First-principles data

compound  space group  system  theory  result
TiSnO3  P21/m  +2.4% biaxial strain in the (010) plane  rVV10  energy relative to the unstrained cell 3.853 meV/atom; mean in-plane stress, positive in tension 1.610 GPa
AlGaMgSeS2Te  P1  -0.8% biaxial strain in the (001) plane  DFT (r2SCAN)  energy relative to the unstrained cell 0.481 meV/atom; mean in-plane stress, positive in tension -0.387 GPa
Ca2SSe  R-3m  -1.5% uniaxial strain along [0001]  MS-PBEl  energy relative to the unstrained cell 1.381 meV/atom; uniaxial stress, positive in tension -1.179 GPa
wurtzite ZnO  P63mc  +4.5% shear strain between [0001] and [1-100]  rSCAN  energy relative to the unstrained cell 2.926 meV/atom; shear stress 1.758 GPa
beta-cristobalite-type germanium dioxide  I-42d  +1.2% uniaxial strain along [001]  DFT (PBEsol)  energy relative to the unstrained cell 0.192 meV/atom; uniaxial stress, positive in tension 0.355 GPa
Al3NAs2  I-4m2  -1.5% uniaxial strain along [110]  DFT (r2SCAN)  energy relative to the unstrained cell 1.576 meV/atom; uniaxial stress, positive in tension -1.862 GPa
Cd4MgO5  I-4  -0.75% uniaxial strain along [001]  MACE-MPA-0 (machine-learned potential)  energy relative to the unstrained cell 0.089 meV/atom; uniaxial stress, positive in tension -0.234 GPa
Fr2CuAgO4  Amm2  +1% uniaxial strain along [100]  DFT (r2SCAN)  energy relative to the unstrained cell 0.963 meV/atom; uniaxial stress, positive in tension 1.258 GPa
GaIn3SbAs3  Amm2  +3.6% biaxial strain in the (100) plane, other dimensions held  DFT (r2SCAN)  energy relative to the unstrained cell 27.71 meV/atom; mean in-plane stress, positive in tension 4.042 GPa
MgSiO3 post-perovskite  Cmcm  +2% uniaxial strain along [010], other dimensions held  rigid-ion Morse (force field)  energy relative to the unstrained cell 4.040 meV/atom; uniaxial stress, positive in tension 7.321 GPa
TiZrS4  P-3m1  -2.25% biaxial strain in the (0001) plane  r2SCAN+rVV10  energy relative to the unstrained cell 12.65 meV/atom; mean in-plane stress, positive in tension -4.263 GPa
strontium dialuminate  C2/c  +1% uniaxial strain along [010]  SevenNet-0 (machine-learned potential)  energy relative to the unstrained cell 0.655 meV/atom; uniaxial stress, positive in tension 1.564 GPa
Al3P2As  I-4m2  +1.5% biaxial strain in the (001) plane, other dimensions held  DFT (PBEsol)  energy relative to the unstrained cell 5.203 meV/atom; mean in-plane stress, positive in tension 2.590 GPa
HgPtCl6  C2/m  +3% uniaxial strain along [001]  vdW-DF  energy relative to the unstrained cell 1.726 meV/atom; uniaxial stress, positive in tension 0.661 GPa
Zn5S2Se2Te  R3m  +3% biaxial strain in the (10-10) plane  r2SCAN+D3(BJ)  energy relative to the unstrained cell 14.87 meV/atom; mean in-plane stress, positive in tension 3.488 GPa
AlGa2ScN4  Amm2  +0.75% uniaxial strain along [100]  DFT (PBEsol)  energy relative to the unstrained cell 0.430 meV/atom; uniaxial stress, positive in tension 1.741 GPa
AlB2N3  Imm2  -1% uniaxial strain along [010]  PET-OMAD-S (machine-learned potential)  energy relative to the unstrained cell 1.239 meV/atom; uniaxial stress, positive in tension -5.580 GPa
Ta7Mo  Cmmm  -2.4% biaxial strain in the (010) plane  PET-OMat-S (machine-learned potential)  energy relative to the unstrained cell 13.32 meV/atom; mean in-plane stress, positive in tension -5.297 GPa
VLiBeO4  I-4  +1.5% biaxial strain in the (100) plane  SevenNet-0 (machine-learned potential)  energy relative to the unstrained cell 1.514 meV/atom; mean in-plane stress, positive in tension 1.392 GPa
Li2ClI  I-42d  -1.5% biaxial strain in the (001) plane  DFT (PBEsol)  energy relative to the unstrained cell 0.642 meV/atom; mean in-plane stress, positive in tension -0.276 GPa
SrAg4Sb2  R-3m  +3% uniaxial strain along [11-20]  PET-OMat-S (machine-learned potential)  energy relative to the unstrained cell 2.443 meV/atom; uniaxial stress, positive in tension 1.296 GPa
SnCu3  P63/mmc  +1.5% biaxial strain in the (11-20) plane  PET-MAD-S 1.6 (machine-learned potential)  energy relative to the unstrained cell 2.934 meV/atom; mean in-plane stress, positive in tension 2.186 GPa
Cu5Ge  R32  +0.8% biaxial strain in the (0001) plane  SevenNet-0 (machine-learned potential)  energy relative to the unstrained cell 0.720 meV/atom; mean in-plane stress, positive in tension 1.175 GPa
Rb3WO3F3  R3  +1.5% shear strain between [1-100] and [11-20]  DFT (r2SCAN)  energy relative to the unstrained cell 0.152 meV/atom; shear stress 0.169 GPa
Ga6InP7  R3m  +2% biaxial strain in the (0001) plane, other dimensions held  DFT (r2SCAN)  energy relative to the unstrained cell 10.45 meV/atom; mean in-plane stress, positive in tension 3.806 GPa
La4S2TeSeH4  C2/m  +2.4% biaxial strain in the (001) plane  DFT (r2SCAN)  energy relative to the unstrained cell 10.89 meV/atom; mean in-plane stress, positive in tension 3.510 GPa
Zn2Mg2S3Te  Amm2  -3.6% uniaxial strain along [010]  MS-PBEl  energy relative to the unstrained cell 7.815 meV/atom; uniaxial stress, positive in tension -3.002 GPa
AgAlSiS4  I-4  +1% biaxial strain in the (001) plane, other dimensions held  r2SCAN+D4  energy relative to the unstrained cell 1.224 meV/atom; mean in-plane stress, positive in tension 0.885 GPa
Ca4N2ClI  R-3m  -1.2% biaxial strain in the (11-20) plane  DFT (r2SCAN)  energy relative to the unstrained cell 2.440 meV/atom; mean in-plane stress, positive in tension -1.601 GPa
m-hafnium oxide  -  +3% uniaxial strain along [001]  OFR2  energy relative to the unstrained cell 6.538 meV/atom; uniaxial stress, positive in tension 6.941 GPa
Cu2Ga2SeTe3  C2  -3.6% biaxial strain in the (001) plane, other dimensions held  DFT (r2SCAN)  energy relative to the unstrained cell 30.61 meV/atom; mean in-plane stress, positive in tension -5.714 GPa
stannite SnCdCu2Te4  -  +2.25% uniaxial strain along [100]  r2SCAN+rVV10  energy relative to the unstrained cell 1.668 meV/atom; uniaxial stress, positive in tension 0.817 GPa